According to HSEsol, the (010) face of Cd$_2$HgS$_2$Se [Imm2] (film thickness 6.3 Å) has an electron affinity (EA) of 4.10 eV.
According to HSE12, Ba substituting for La (site 2 of 2) in La2YScO6 [R3] (1 in 6) has a theoretical largest E$_g$ near the Fermi energy of 5.145 eV, a theoretical HOMO-LUMO energy gap ΔE$_{HL}$ of 0.293 eV, a net spin magnetisation per cell of 1 μB and a maximum atom-resolved spin moment of 0.264 μB.
According to HSE06, CaMg$_2$Hg$_3$O$_6$ [C2/m] has a harmonic average of the effective mass of holes over crystal directions of 1.257 mₑ, a shear modulus (VRH average) of 27.45 GPa, an isotropic Young's modulus in the Voigt–Reuss–Hill (VRH) scheme of 74.76 GPa, an ω$_{max}$(Γ) of the simulation cell of 689.5 1/cm, an excess enthalpy over a mechanical mixture of R-3m MgHgO$_2$ and R-3m CaHgO$_2$ of 16.71 meV/atom and a Voigt-Reuss-Hill Poisson ratio ν$_{VRH}$ of 0.362.
According to r²SCAN, FrGaP [Immm] has a heat of formation of -0.44 eV atom⁻¹.
According to r2SCAN+D3(BJ), the (100) surface of KCaAs [P4/nmm] (10.1 Å film) has an electron affinity (EA) of 2.00 eV.
At the r2SCAN+rVV10 level, half-Heusler MnPtSn shows a magnetization M of 1.33 Bohr magnetons per atom. In the lab, it shows a saturation moment per atom of 1.17 μB (ground state).
At the r²SCAN level, BaZnSn$_2$ [Cmcm] shows an atomic volume of 29.1 Å³/atom.
At the PBEsol+DMFT level, a neutral missing Ni atom (V$_\text{Ni}$) in CoNi$_2$ [Immm] (27 atoms per supercell) shows a maximum PM-phase persistent d-shell moment of 1.352 μB and a maximum instantaneous local moment of a d shell of 1.778 μB.
At the GGA-PBEsol level, LuPt5As [P4/mmm] shows an atomic volume of 16.4 Å³/atom.
According to r²SCAN, a neutral C interstitial defect (C$_\text{i}$) in TaNi [P4/mmm] (32 atoms per supercell) has an electronic DOS in a window of about ±0.4 eV centered on the Fermi energy of 0.850 states/eV per atom.
At the r²SCAN level, a (0001) film of Sc6Sn2O (about 10 Å thick (on the ordered crystal's own axes), with Y for the outermost Sc) shows an electronic DOS in a window of about ±0.2 eV centered on the Fermi energy of 1.129 states/eV per atom.
At the r²SCAN level, the (110) surface of Cr3Si4 [I4/mmm] (4.3 Å film) shows an electronic DOS in a window of about ±0.2 eV centered on the Fermi energy of 0.430 states/eV per atom, a spin polarization around the Fermi energy of -13.01 % and a maximum atom-resolved spin moment of 1.813 μB.